Simulation summary

formula	symmetry	system	theory	remark	total spin population on the Al atoms [electrons]	total spin population on the C atoms [electrons]	total spin population on the Ca atoms [electrons]	total spin population on the O atoms [electrons]
α-Al2O3	R-3c	C on O's site next to Ca on Al's site, charge 0, spin 1/2, about C1 symmetry	DD-PBE0 on HSE06 geometries	this charge is never the stable one	0.10	0.65	0.01	0.24